{"compound": "BiAg₂Mg₂Sb", "space_group": "Imma", "method": "HISS", "remark": "doubtful: it includes the strain energy of another functional's geometry", "energy of mixing from MgAgBi and MgAgSb in the P4/nmm structure [meV/atom]": 5.984}
{"compound": "Bi₃Ag₄Mg₄Sb", "space_group": "I4mm", "method": "MACE-MPA-0 (machine-learned potential)", "energy of mixing from MgAgBi and MgAgSb in the P4/nmm structure [meV/atom]": 5.190}